formula & symmetry & system & method & result & expt. \\
\hline
(001)-oriented Mg3Pd3Zn2 surface & Immm & - & RPA, on RPBE's structures & RPA adsorption energy of OH -1.12 eV; RPA adsorption energy of O -0.87 eV; RPA adsorption energy of O relative to that of OH 0.25 eV & - \\
Sc24Zn12SiN12 & Amm2 & NSP calculation & r²SCAN & volume per atom 15.0 Å³/atom & - \\
(114)-oriented AgIn3As2S2 surface & P-4m2 & - & the study of adsorption in HSE06+D4 (starting from r2SCAN+rVV10's structures) & CO adsorption energy (HSE06+D4) -0.37 eV & - \\
Ti2Ni3Be & P6_3/mmc & - & r²SCAN & maximum atomic magnetic moment μ_max 0.51 μB; μ_0M_s 0.27 T; Fermi-level spin polarization magnitude 27 %; energy by which FM order is favored over the best competing order 17 meV per magnetic atom & - \\
(101)-oriented palladium silicide surface & I4/mmm & - & r²SCAN & electron work function 4.41 eV & Pd2Si (P-62m): work function = 5.1 eV \\
ZnNi2O3(O2) & C2/m & - & r²SCAN & formation energy -0.98 eV per atom & - \\
Cu2GaAlSe2S2 & C2 & - & r2SCAN+rVV10 & bulk modulus B 82 GPa & - \\
Cu2HgSnTe3S & Cm & - & HSE & theoretical smallest direct gap 0.43 eV; theoretical band gap including spin-orbit coupling 0.23 eV & - \\
ThGe & Fm-3m & - & r2SCAN+rVV10 & bulk modulus B 93 GPa & - \\
Ba7Sr(O2)8 & I-42m & - & PBE0 & magnetic moment per atom 0.00 Bohr magnetons per atom & - \\
Fe6Ga2B & P-62m & - & r²SCAN & ΔE for the lowest-energy site swap of two unlike atoms 1.36 eV & - \\
HfTi5N5 & C2/m & dilute Co solute & r²SCAN & enthalpy of dissolution per Co atom 2.12 eV; enthalpy of solution of Co at saturation 2.50 eV; change in supercell volume due to one Co atom -1.6 Å^3 & - \\
(11-20)-oriented delafossite platinum cobaltate surface & - & NSP calculation & r²SCAN & electron work function 4.58 eV & - \\
rhombohedral PdAl & - & - & r²SCAN & volume per atom 14.3 Å³/atom & - \\
CuAl3As2Se2 & P-4m2 & - & r²SCAN & ρ 4.22 g/cm^3; E_hull (compound itself excluded from the hull) 10 meV/atom; E_coh per atom 3.86 eV per atom & - \\
Ti3RhN & Cmcm & - & r²SCAN & formation energy -1.21 eV per atom & - \\